{"formula": "Nb3VS12", "sg": "P1", "xc": "r2SCAN+D3(BJ)", "remark": "doubtful: it includes the strain energy of another functional's geometry", "energy of mixing from NbS3 and VS3 in the P-1 structure [meV/atom]": 0.623}